HSE06-D3(BJ)//r2SCAN+rVV10 predicts that the reaction Ti* + 2 BF3(g) → [2 B in Ti's place, with 2 F adsorbed]* + TiF4(g) at a top Ti atom (originally bonded to 5 O) on bare rutile TiO2(110) (1.15 nm² cell) (remark: not checked against measurements; sensitive to the slab's thickness; the new atom lies far from the old one's site) has a reaction energy of the conversion of -0.84 eV.

r2SCAN+rVV10//rev-vdW-DF2 gives the H-transfer step from adsorbed CH3C(CH)OH to the Cu(111) surface, CH3C(CH)OH* → CH3C(C)OH* + H* (remark: the same calculation in rev-vdW-DF2 missed its lab check) an activation barrier from the adsorbed reactant of 0.91 eV.

hybrid DFT (HSE06) gives F on O's site next to a vacancy of O in alpha-quartz SiO2 [P3221] (charge 0, spin 1/2, about C1 symmetry, nucleus: Si with 3 O at 1.62 to 1.63 Å and 1 Si at 2.40 Å, 2.4 Å from the atom with the most spin) (remark: the isotropic part lacks core polarization) an isotropic ²⁹Si hyperfine coupling a of -247 MHz and an axial ²⁹Si hyperfine coupling b (A∥ = a + 2b) of -12.0 MHz.

LAK on r2SCAN geometries predicts that an O atom (bonded to 3 In and 1 Zn at 2.07 to 2.27 Å) in amorphous InGaZnO4 of low density (4.75 g/cm³) (defect-free, quenched sample 1) (remark: such values missed their lab check; a learned potential made the glass; the sign means little, as η is near 1) has a quadrupole coupling C_Q of ¹⁷O of -2.91 MHz.